First-principles data

| compound | space group | method | V/N [Å^3/atom] |
|---|---|---|---|
| cubic Ga16Rh7Ti6 | No. 225 | r2SCAN | 15.2 |
| orthorhombic Sc2YS4 | No. 63 | r2SCAN | 20.3 |